Computed values

| formula | symmetry | system | theory | remark | only stable charge [e] |
|---|---|---|---|---|---|
| ferroelectric LiNbO$_3$ | R3c | Na$_{\mathrm{i}}$ | r²SCAN with HSE06 band edges | a lower state may be missing; the guest may have taken a host atom's site; a further charge may be stable | 1 |
| wurtzite OZn | P6$_3$mc | Sr$_{\mathrm{Zn}}$ | HSE | - | 0.00 |